Calculated properties

formula, symmetry, system, theory, remark, result
RhSi, Pnma, "single Rh self-diffusion hop by the vacancy mechanism, d = 3.01 Å, Δ(x, y, z) = (0, -0.5, 0.4) in fractional coordinates", PBEsol + a wind-force scattering model, "the same calculation in r2SCAN missed its lab check; may be far off, as the crystal has few carriers; its sign is often wrong in transition metals", wind effective charge–resistivity product K for current along the hop direction (negative if the atom is pushed with the electrons) 54 μΩ cm
Ru, P63/mmc, "exchange of a solute Mn atom with a neighboring Ru vacancy, d = 2.64 Å, Δ(x, y, z) = (0.33, 0.67, 0.5) in fractional coordinates", r²SCAN + a wind-force scattering model, this method missed its lab check; its sign is often wrong in transition metals, "wind effective charge–resistivity product K for current along the hop direction (negative if the atom is pushed with the electrons) 50 μΩ cm; K (= ρ·Z_wind, j ∥ c, negative along the electron flow) 44 μΩ cm; electron-wind parameter K, effective wind charge number multiplied by resistivity, current in the basal plane perpendicular to c (negative sign: push along the electron flow) 61 μΩ cm"
NiAl3, Pnma, "single Ni self-diffusion hop by the vacancy mechanism, d = 4.07 Å, Δ(x, y, z) = (0.26, 0.5, 0.11) in fractional coordinates", LAK + a wind-force scattering model, the same calculation in r2SCAN missed its lab check; its sign is often wrong in transition metals; the jump passes through an intermediate minimum, wind effective charge–resistivity product K for current along the hop direction (negative if the atom is pushed with the electrons) -305 μΩ cm
AlAu, P21/m, "single Au self-diffusion hop by the vacancy mechanism, jump from Au site 2e (nearest neighbor Al at 2.61 Å) to Au site 2e (nearest neighbor Al at 2.59 Å), distance 3.1 Å, vector (-0.12, 0, -0.48) in fractional coordinates, β = 92°", RPBE + a wind-force scattering model, the same calculation in r2SCAN missed its lab check, wind effective charge–resistivity product K for current along the hop direction (negative if the atom is pushed with the electrons) -58 μΩ cm
Ir, Fm-3m, "jump of one solute Mg atom into a neighboring Ir vacancy, 2.72 Å jump with fractional vector 0, 0.5, 0.5", r²SCAN + a wind-force scattering model, this method missed its lab check; its sign is often wrong in transition metals, wind effective charge–resistivity product K for current along the hop direction (negative if the atom is pushed with the electrons) 28 μΩ cm
PdSi, Pnma, "single Pd self-diffusion hop by the vacancy mechanism, d = 2.91 Å, Δ(x, y, z) = (-0.01, -0.5, -0.38) in fractional coordinates", LAK + a wind-force scattering model, the same calculation in r2SCAN missed its lab check; its sign is often wrong in transition metals, wind effective charge–resistivity product K for current along the hop direction (negative if the atom is pushed with the electrons) -245 μΩ cm
Ag, Fm-3m, "exchange of a solute Cr atom with a neighboring Ag vacancy, d = 2.9 Å, Δ(x, y, z) = (0, 0.5, 0.5) in fractional coordinates", PBEsol + a wind-force scattering model, the same calculation in r2SCAN missed its lab check, wind effective charge–resistivity product K for current along the hop direction (negative if the atom is pushed with the electrons) -119 μΩ cm
W, Im-3m, "exchange of a solute Nb atom with a neighboring W vacancy, d = 2.74 Å, Δ(x, y, z) = (0.5, 0.5, 0.5) in fractional coordinates", RPBE + a wind-force scattering model, the same calculation in r2SCAN missed its lab check; the calculated sign isn't robust; its sign is often wrong in transition metals, wind effective charge–resistivity product K for current along the hop direction (negative if the atom is pushed with the electrons) 43 μΩ cm